DFT results

Compound; Case; Method; Remark; Result
pristine (001) facet of m-HfO2; N atom (bonded to N and O) of intact adsorbed N2O, coverage = 0.95/nm2; HSE06 ΔSCF on r2SCAN+rVV10 geometries; "not checked against measurements; the surface is metastable, as it has a lower form; less sure, as electrons probably drifted into a level that the hole pulls down"; core-level N 1s binding-energy shift (relative to N bonded to N and O in gaseous N2O) -5.51 eV
bare W(110); N atom (bonded to 2 C and Ti) of intact adsorbed Ti(NMe2)4, coverage 0.88 per nm²; r2SCAN ΔSCF on r2SCAN+rVV10 geometries; "not checked against measurements; at best metastable, as a reacted form is lower; the hole is probably overscreened in this small cell; a charge-transfer final state, so the main line may lie higher"; "N 1s binding energy shift with respect to N bound to 2 C and one Ti in gas-phase TDMAT (work function of the adsorbate-free surface added) 0.01 eV; final-state (screening) part of the N 1s shift (relative to N bonded to 2 C and Ti in gaseous Ti(NMe2)4, after adding the adsorbate-free surface's work function) -1.70 eV"
bare Mo(110) slab; "N atom (in C3H11AlN; bonded to 3 C and Al) of reacted AlH3(NMe3) (split into C3H11AlN (on Mo) and H (on Mo)), coverage = 0.89/nm2"; PBEsol ΔSCF on r2SCAN+rVV10 geometries; "not checked against measurements; other products may be lower; the hole is probably overscreened in this small cell"; core-level N 1s binding-energy shift (relative to N bonded to 3 C and Al in gaseous AlH3(NMe3), after adding the adsorbate-free surface's work function) 0.17 eV
pseudomorphic Al0.25Ga0.75N layer on a GaN(0001) substrate; "N atom (bonded to 4 Ga at 1.98 to 2.15 Å and 1 Al at 2.21 Å; 4.9 Å from the defect's centre; 1.4 Å into the GaN from the interface at the Ga face (0001) of GaN) at an N vacancy (charge +3; 3.5 Å into the Al0.25Ga0.75N from the interface at the Ga face (0001) of GaN) in a stack"; HSE06 ΔSCF; "atoms' shifts narrowly missed their lab check; one small model of the interface; the alloy is an ordered stand-in"; change in the same atom's N 1s binding energy on introducing the defect 1.21 eV
Si3N4 on the polar planes of GaN; "N atom (bonded to 3 Ga at 1.84 to 1.85 Å; 0.0 Å from the defect's centre; 0.9 Å into the GaN from the interface at the N face (000-1) of GaN) at an N dangling bond (backed by three Ga) (charge -1; 0.9 Å into the GaN from the interface at the N face (000-1) of GaN) in a stack"; r2SCAN ΔSCF on HSE06 geometries; "atoms' shifts narrowly missed their lab check; one small model of the interface"; change in the same atom's N 1s binding energy on introducing the defect -2.41 eV
GaN(0001) with an overlayer of Al2SiO5; "N atom (bonded to 3 Ga at 1.93 to 1.95 Å and 1 Ge at 2.03 Å; bonded to the added Ge; 1.6 Å into the GaN from the interface at the Ga face (0001) of GaN) at a Ga dangling bond (backed by three N) with Ge in place of the Ga (charge 0; 0.6 Å into the GaN from the interface at the Ga face (0001) of GaN) in a stack"; r2SCAN ΔSCF on HSE06 geometries; "atoms' shifts narrowly missed their lab check; one small model of the interface"; ΔBE(N 1s) vs. the interior average of defect-free GaN 0.00 eV
hydroxylated anatase TiO2(001) surface (4.7 terminal OH/nm²); "N atom (bonded to 2 H and N, and to Ti of the surface; one of 2 alike) of intact adsorbed N2H4, coverage = 0.78/nm2"; HSE06 ΔSCF on r2SCAN+rVV10 geometries; "not checked against measurements; the real surface's full reconstruction is left out"; chemical shift ΔEb of the nitrogen 1s binding energy relative to nitrogen bonded to 2 hydrogen atoms and to nitrogen in N2H4 vapour 0.73 eV